{"compound": "ordered Sn0.125Si0.875", "space_group": "P-4m2, #115", "system": "+2.4% biaxial strain in the (001) plane", "method": "PET-MAD-S 1.6 (machine-learned potential)", "mean lattice thermal conductivity at 300 K [W/(m K)]": 44.76, "lattice thermal conductivity across the c axis at 300 K [W/(m K)]": 55.13, "lattice thermal conductivity along the c axis at 300 K [W/(m K)]": 24.00, "mean lattice thermal conductivity at 300 K with a single isotope of each element [W/(m K)]": 49.09}
{"compound": "α-silver gallate", "method": "PET-MAD-S 1.6 (machine-learned potential)", "mean lattice thermal conductivity at 300 K [W/(m K)]": 22.15, "lattice thermal conductivity across the c axis at 300 K [W/(m K)]": 19.89, "lattice thermal conductivity along the c axis at 300 K [W/(m K)]": 26.65, "mean lattice thermal conductivity at 300 K with a single isotope of each element [W/(m K)]": 22.42}
{"compound": "Zn3CdMgSe5", "space_group": "R3m, #160", "method": "DFT (r2SCAN)", "remark": "doubtful", "mean lattice thermal conductivity at 300 K [W/(m K)]": 6.513, "lattice thermal conductivity along the c axis at 300 K [W/(m K)]": 3.847}
{"compound": "HfMgN2", "space_group": "R-3m, #166", "method": "PET-MAD-S 1.6 (machine-learned potential)", "mean lattice thermal conductivity at 300 K [W/(m K)]": 19.11, "lattice thermal conductivity across the c axis at 300 K [W/(m K)]": 20.96, "lattice thermal conductivity along the c axis at 300 K [W/(m K)]": 15.40, "mean lattice thermal conductivity at 300 K with a single isotope of each element [W/(m K)]": 19.45}
{"compound": "Cd4S3O", "space_group": "P-43m", "method": "DFT (r2SCAN)", "mean lattice thermal conductivity at 300 K [W/(m K)]": 7.114, "mean lattice thermal conductivity at 300 K with a single isotope of each element [W/(m K)]": 7.320}
{"compound": "ZrCuSiAs-type ZnLaAsO", "method": "PET-MAD-S 1.6 (machine-learned potential)", "mean lattice thermal conductivity at 300 K [W/(m K)]": 6.256, "lattice thermal conductivity across the c axis at 300 K [W/(m K)]": 7.770, "lattice thermal conductivity along the c axis at 300 K [W/(m K)]": 3.229, "mean lattice thermal conductivity at 300 K with a single isotope of each element [W/(m K)]": 6.300}
{"compound": "ordered Sc0.5Al0.5N", "space_group": "P-4m2, #115", "system": "+1% biaxial strain in the (001) plane", "method": "PET-OMat-S+D3(BJ) (machine-learned potential)", "mean lattice thermal conductivity at 300 K [W/(m K)]": 89.64, "lattice thermal conductivity across the c axis at 300 K [W/(m K)]": 103.5, "lattice thermal conductivity along the c axis at 300 K [W/(m K)]": 62.00, "mean lattice thermal conductivity at 300 K with a single isotope of each element [W/(m K)]": 89.72}
{"compound": "BaAl2Te4", "space_group": "I422", "method": "PET-OMAD-S (machine-learned potential)", "mean lattice thermal conductivity at 300 K [W/(m K)]": 1.205, "lattice thermal conductivity across the c axis at 300 K [W/(m K)]": 0.776, "lattice thermal conductivity along the c axis at 300 K [W/(m K)]": 2.063, "mean lattice thermal conductivity at 300 K with a single isotope of each element [W/(m K)]": 1.214}
{"compound": "chalcopyrite copper indium disulfide", "method": "DFT (PBEsol)", "mean lattice thermal conductivity at 300 K [W/(m K)]": 11.55, "lattice thermal conductivity across the c axis at 300 K [W/(m K)]": 11.26, "lattice thermal conductivity along the c axis at 300 K [W/(m K)]": 12.12, "mean lattice thermal conductivity at 300 K with a single isotope of each element [W/(m K)]": 11.61, "lab value": "thermal conductivity = 0.037 W/(cm K), or 3.7 W/(m K) (chalcopyrite)"}
{"compound": "GaBN2", "space_group": "P-4m2, #115", "method": "DFT (PBEsol)", "remark": "doubtful: two programs disagree under PBEsol", "mean lattice thermal conductivity at 300 K [W/(m K)]": 88.47, "lattice thermal conductivity along the c axis at 300 K [W/(m K)]": 75.03}
{"compound": "ordered Mg0.75Zn0.25Se", "space_group": "R-3m, #166", "system": "at 7.5 GPa", "method": "PET-OMat-S (machine-learned potential)", "mean lattice thermal conductivity at 300 K [W/(m K)]": 3.185, "lattice thermal conductivity across the c axis at 300 K [W/(m K)]": 3.071, "lattice thermal conductivity along the c axis at 300 K [W/(m K)]": 3.414, "mean lattice thermal conductivity at 300 K with a single isotope of each element [W/(m K)]": 3.240}
{"compound": "ordered Ba0.5Sr0.5F2", "space_group": "P4/mmm, #123", "system": "1 + 1 superlattice", "method": "PET-MAD-S 1.6 (machine-learned potential)", "mean lattice thermal conductivity at 300 K [W/(m K)]": 5.257, "lattice thermal conductivity across the c axis at 300 K [W/(m K)]": 5.648, "lattice thermal conductivity along the c axis at 300 K [W/(m K)]": 4.473, "mean lattice thermal conductivity at 300 K with a single isotope of each element [W/(m K)]": 5.265}
{"compound": "ordered Ge0.5Si0.5O2", "space_group": "I4_1md, #109", "system": "+2% uniaxial strain along [110]", "method": "PET-OMat-S+D3(BJ) (machine-learned potential)", "mean lattice thermal conductivity at 300 K [W/(m K)]": 24.91, "lattice thermal conductivity across the c axis at 300 K [W/(m K)]": 20.67, "lattice thermal conductivity along the c axis at 300 K [W/(m K)]": 33.40, "mean lattice thermal conductivity at 300 K with a single isotope of each element [W/(m K)]": 25.61}
{"compound": "AlSiCN", "space_group": "P3m1, #156", "method": "PET-MAD-S 1.6 (machine-learned potential)", "mean lattice thermal conductivity at 300 K [W/(m K)]": 267.1, "lattice thermal conductivity across the c axis at 300 K [W/(m K)]": 292.3, "lattice thermal conductivity along the c axis at 300 K [W/(m K)]": 216.8, "mean lattice thermal conductivity at 300 K with a single isotope of each element [W/(m K)]": 274.6}
{"compound": "Sc3InN4", "space_group": "Pmmn", "method": "PET-OMAD-S (machine-learned potential)", "mean lattice thermal conductivity at 300 K [W/(m K)]": 11.04, "mean lattice thermal conductivity at 300 K with a single isotope of each element [W/(m K)]": 11.04}
{"compound": "TiSi3C4", "space_group": "P-4m2, #115", "system": "at 4 GPa", "method": "PET-OMat-S (machine-learned potential)", "mean lattice thermal conductivity at 300 K [W/(m K)]": 116.7, "lattice thermal conductivity across the c axis at 300 K [W/(m K)]": 145.5, "lattice thermal conductivity along the c axis at 300 K [W/(m K)]": 58.93, "mean lattice thermal conductivity at 300 K with a single isotope of each element [W/(m K)]": 130.4}